Calculated properties

[mBJ] tetragonal Al3Fe [P4_2/mnm, no. 136]: photon energy at which the absorption coefficient reaches 10 μm⁻¹ = 1.019 eV, 589 nm reflectivity = 49.83 %, n(589 nm) = 5.005, extinction coefficient at 589 nm = 1.960, n(193 nm) = 1.007, extinction coefficient at 193 nm = 2.652
[HSE06] Rb2Cs2Au8As3P [C222]: photon energy at which the absorption coefficient reaches 10 μm⁻¹ = 1.886 eV, 589 nm reflectivity = 45.11 %, extinction coefficient at 589 nm = 1.730, n(193 nm) = 1.437, extinction coefficient at 193 nm = 1.053
[GGA-PBEsol] tetragonal Cd2CsO8Ti2Tl3 [P-4, no. 81]: photon energy at which the absorption coefficient reaches 10 μm⁻¹ = 2.724 eV, 589 nm reflectivity = 19.73 %, n(589 nm) = 2.598, extinction coefficient at 589 nm = 0.000, n(193 nm) = 2.010, extinction coefficient at 193 nm = 1.488
[r²SCAN] monoclinic LaLuO12W3 [Cc, no. 9]: photon energy at which the absorption coefficient reaches 10 μm⁻¹ = 4.440 eV, 589 nm reflectivity = 13.81 %, n(589 nm) = 2.183, extinction coefficient at 589 nm = 0.000, n(193 nm) = 2.087, extinction coefficient at 193 nm = 1.050
[MGGAC] tetragonal AsB2P [P-4m2, no. 115]: photon energy at which the absorption coefficient reaches 10 μm⁻¹ = 4.160 eV, 589 nm reflectivity = 24.66 %, n(589 nm) = 2.973, extinction coefficient at 589 nm = 0.007, n(193 nm) = 5.039, extinction coefficient at 193 nm = 3.023
[GGA-PBEsol] orthorhombic Cd3Se4Zn [Amm2, no. 38]: photon energy at which the absorption coefficient reaches 10 μm⁻¹ = 2.511 eV, n(193 nm) = 2.100, extinction coefficient at 193 nm = 1.931
[rev-vdW-DF2] TeSe3O8 [Pm]: photon energy at which the absorption coefficient reaches 10 μm⁻¹ = 3.701 eV, 589 nm reflectivity = 17.39 %, n(589 nm) = 2.431, extinction coefficient at 589 nm = 0.000, n(193 nm) = 1.715, extinction coefficient at 193 nm = 1.603
[TASK] monoclinic Cd3Mg2SSe4 [Cm, no. 8]: photon energy at which the absorption coefficient reaches 10 μm⁻¹ = 3.948 eV, 589 nm reflectivity = 13.73 %, n(589 nm) = 2.178, extinction coefficient at 589 nm = 0.000, n(193 nm) = 2.500, extinction coefficient at 193 nm = 0.986
[r²SCAN] pyrochlore Ge2Lu2O7 [Fd-3m, no. 227]: photon energy at which the absorption coefficient reaches 10 μm⁻¹ = 5.537 eV, 589 nm reflectivity = 11.84 %, n(589 nm) = 2.049, extinction coefficient at 589 nm = 0.000, n(193 nm) = 2.513, extinction coefficient at 193 nm = 0.478
[r²SCAN] monoclinic Ag2GeMgSe4 [C2, no. 5]: photon energy at which the absorption coefficient reaches 10 μm⁻¹ = 1.937 eV, 589 nm reflectivity = 31.50 %, n(589 nm) = 3.196, extinction coefficient at 589 nm = 1.028, n(193 nm) = 2.405, extinction coefficient at 193 nm = 1.787
[HSE06] monoclinic AlRbSe2 [C2/c, no. 15]: photon energy at which the absorption coefficient reaches 10 μm⁻¹ = 4.792 eV, 589 nm reflectivity = 11.43 %, n(589 nm) = 2.022, extinction coefficient at 589 nm = 0.000, n(193 nm) = 2.596, extinction coefficient at 193 nm = 1.144
[GGA-PBEsol] antifluorite Mg2Si: photon energy at which the absorption coefficient reaches 10 μm⁻¹ = 1.940 eV, 589 nm reflectivity = 56.95 %, n(589 nm) = 6.914, extinction coefficient at 589 nm = 1.269, extinction coefficient at 193 nm = 2.043; vs lab value: refractive index 3.65
[r²SCAN] CaMgSn2P4O16 [C2/m]: photon energy at which the absorption coefficient reaches 10 μm⁻¹ = 5.580 eV, 589 nm reflectivity = 6.740 %, n(589 nm) = 1.701, extinction coefficient at 589 nm = 0.000, n(193 nm) = 1.866, extinction coefficient at 193 nm = 0.243
[N12] monoclinic S6SeTeZn8 [Pm, no. 6]: photon energy at which the absorption coefficient reaches 10 μm⁻¹ = 3.414 eV, 589 nm reflectivity = 21.19 %, n(589 nm) = 2.705, extinction coefficient at 589 nm = 0.045, n(193 nm) = 2.182, extinction coefficient at 193 nm = 2.446
[r²SCAN] tetragonal Pb2SeTe [I4_1/amd, no. 141]: photon energy at which the absorption coefficient reaches 10 μm⁻¹ = 1.594 eV, 589 nm reflectivity = 59.74 %, n(589 nm) = 6.688, extinction coefficient at 589 nm = 2.708, n(193 nm) = 1.073, extinction coefficient at 193 nm = 1.181
[r²SCAN] orthorhombic CsCuNa2O2 [Fmmm, no. 69]: photon energy at which the absorption coefficient reaches 10 μm⁻¹ = 3.298 eV, 589 nm reflectivity = 12.24 %, n(589 nm) = 2.076, extinction coefficient at 589 nm = 0.000, n(193 nm) = 1.504, extinction coefficient at 193 nm = 1.131
[HSE06] monoclinic CaO8P2Sn [C2/m, no. 12]: photon energy at which the absorption coefficient reaches 10 μm⁻¹ = 6.855 eV, 589 nm reflectivity = 5.884 %, n(589 nm) = 1.641, extinction coefficient at 589 nm = 0.000, n(193 nm) = 1.896, extinction coefficient at 193 nm = 0.028
[HSE06] Mg2SbAs3 [Cmc21]: photon energy at which the absorption coefficient reaches 10 μm⁻¹ = 1.740 eV, 589 nm reflectivity = 34.18 %, n(589 nm) = 3.403, extinction coefficient at 589 nm = 1.138, n(193 nm) = 1.675, extinction coefficient at 193 nm = 2.349
[TASK] Ga6AsP5 [R3]: photon energy at which the absorption coefficient reaches 10 μm⁻¹ = 3.458 eV, 589 nm reflectivity = 25.89 %, n(589 nm) = 3.072, extinction coefficient at 589 nm = 0.001, n(193 nm) = 2.232, extinction coefficient at 193 nm = 3.022
[r²SCAN] alpha-cristobalite SiO2 [P41212], neutral O vacancy, 24-atom cell: photon energy at which the absorption coefficient reaches 10 μm⁻¹ = 6.514 eV, 589 nm reflectivity = 4.157 %, n(589 nm) = 1.512, extinction coefficient at 589 nm = 0.000, n(193 nm) = 1.841, extinction coefficient at 193 nm = 0.084
[GGA-PBEsol] tetragonal perovskite O3SnTi [P4mm, no. 99]: photon energy at which the absorption coefficient reaches 10 μm⁻¹ = 2.383 eV, 589 nm reflectivity = 28.54 %, n(589 nm) = 3.293, extinction coefficient at 589 nm = 0.055, n(193 nm) = 2.544, extinction coefficient at 193 nm = 2.164
[BEEF-vdW] tetragonal AuCuO4Rb10Te2 [I4/mmm, no. 139]: photon energy at which the absorption coefficient reaches 10 μm⁻¹ = 2.328 eV, 589 nm reflectivity = 16.04 %, n(589 nm) = 2.324, extinction coefficient at 589 nm = 0.155, n(193 nm) = 0.952, extinction coefficient at 193 nm = 0.857
[GGA-PBEsol] monoclinic O8TiZr3 [Pm, no. 6]: photon energy at which the absorption coefficient reaches 10 μm⁻¹ = 3.491 eV, 589 nm reflectivity = 15.72 %, extinction coefficient at 589 nm = 0.000, n(193 nm) = 2.189, extinction coefficient at 193 nm = 1.233
[GGA-PBEsol] BaSi4O9 [P-6c2]: photon energy at which the absorption coefficient reaches 10 μm⁻¹ = 6.968 eV, 589 nm reflectivity = 7.499 %, n(589 nm) = 1.754, extinction coefficient at 589 nm = 0.000, n(193 nm) = 2.078, extinction coefficient at 193 nm = 0.079